When the (100) facet of TiV2Mn [Immm] (8.8 Å thick film) is calculated with r2SCAN (remark: doubtful), the magnetic moment is 0.58 μB/atom. We ran HSE12s on the (110) facet of Fe5CoNi4 [P4/mmm] (7.0 Å thick film) and found that its magnetic moment is 2.17 μB/atom. When BaVF6 [R-3] is calculated with WC, the magnetic moment is 0.12 μB/atom. When MnCo5 [P4/mmm] is calculated with r2SCAN (remark: doubtful), the magnetic moment is 2.00 μB/atom. When a (10-10) thin film of Mg2Eu (about 11 Å thick, with calcium in place of the outermost europium) is calculated with BEEF-vdW, the magnetic moment is 1.23 μB/atom. We ran PBEsol+SOC on the (100) facet of GdCuGa3 [I4mm] (4.1 Å thick film) and found that its magnetic moment is 1.40 μB/atom. We ran r2SCAN on the (010) facet of HfTiNiSi3 [Amm2] (3.7 Å thick film) and found that its magnetic moment is 0.35 μB/atom. We ran HISS on the (110) facet of FeCo2Ni [P4mm] (3.5 Å thick film) and found that its magnetic moment is 2.00 μB/atom. When Ni3Pd3AgBi [Amm2] is calculated with r2SCAN+SOC, the magnetic moment is 0.19 μB/atom. We ran PBEsol on the (010) facet of IrNi5 [Amm2] (3.8 Å thick film) and found that its magnetic moment is 0.67 μB/atom. When the (10-10) facet of K2MnGeF6 [R-3] (3.5 Å thick film) is calculated with r2SCAN, the magnetic moment is 0.50 μB/atom. We ran LDA on the (100) facet of U2Fe2Sn [P4/mbm] (7.2 Å thick film) and found that its magnetic moment is 0.29 μB/atom. We ran PBEsol on Mn6SiGe [P4/mmm] (remark: doubtful) and found that its magnetic moment is 0.26 μB/atom. When the (11-20) facet of FeCoPt [P-6m2] (4.1 Å thick film) is calculated with AM05, the magnetic moment is 1.76 μB/atom. We ran r2SCAN on the (100) surface of CaMnOS [Cmc21] (7.5 Å film) (remark: not the ground state) and found that its magnetic moment is 1.25 μB/atom. We ran PBEsol on the (110) facet of Fe2CoGe [F-43m] (8.0 Å thick film) and found that its magnetic moment is 1.37 μB/atom. When FeSN [Pmn2_1] is calculated with r2SCAN+SOC, the magnetic moment is 0.28 μB/atom. When the (010) facet of triiron boride [Pnma] (6.5 Å thick film) is calculated with HSE12s, the magnetic moment is 2.22 μB/atom. When the (001) facet of CrGe2 [Pnma] (4.1 Å thick film) is calculated with HSE06, the magnetic moment is 1.20 μB/atom. We ran r2SCAN on LiNd2O3H [Immm] and found that its magnetic moment is 0.86 μB/atom. When a (100) thin film of potassium manganese trifluoride (about 9 Å thick, with bromine in place of the outermost fluorine) is calculated with LDA, the magnetic moment is 1.00 μB/atom. When Ce2Pt5RhB2 [I4/mmm] is calculated with r2SCAN, the magnetic moment is 0.12 μB/atom. We ran HSE06 on the (11-20) facet of CoPdNi2 [R3m] (6.4 Å thick film) (remark: doubtful: the cells may be in different spin or electronic states, so their differences needn't come from the stated change) and found that its magnetic moment is 1.03 μB/atom. When HfNbTi2O8 [Cmmm] is calculated with PBEsol, the magnetic moment is 0.06 μB/atom. When ThCr2Si2-type NpFe2Ge2 is calculated with PBEsol+SOC (remark: doubtful: the run may have ended in a false, metastable or unconverged electronic or spin state), the magnetic moment is 0.01 μB/atom. When the (10-11) facet of Ni2H [P-3m1] (9.6 Å thick film) is calculated with r2SCAN+rVV10, the magnetic moment is 0.31 μB/atom. We ran r2SCAN on the (100) surface of BaMn2Ge2 [I4/mmm] (8.1 Å film) and found that its magnetic moment is 1.00 μB/atom. When the (001) facet of clinopyroxene cobalt metagermanate (7.4 Å thick film) is calculated with PBEsol, the magnetic moment is 0.60 μB/atom. We ran HSE06 on the (010) facet of Ru3Co2Ni2 [Cm] (5.1 Å thick film) (remark: doubtful: the run may have ended in a false, metastable or unconverged electronic or spin state) and found that its magnetic moment is 1.37 μB/atom. When a (110) thin film of CoPt5 (≈8-Å-thick layer, film plane {100} in the underlying cubic frame, outermost Co exchanged for Ir) is calculated with LDA, the magnetic moment is 0.27 μB/atom. When a freestanding sheet of manganese thiogallate [R3m] (1-layer-thick film) is calculated with r2SCAN, the magnetic moment is 0.64 μB/atom. When a freestanding sheet of ruthenium(III) iodide [P-31m] (2 layers thick) is calculated with rVV10, the magnetic moment is 0.00 μB/atom.